Compound; experiment; Method; Calculated E_gap [eV]
A7 Sb; Sb (amorphous): band gap 0.1 eV; rev-vdW-DF2; 0.0
t-Te; band gap 0.33 eV (hexagonal); HSE06+D3; 0.4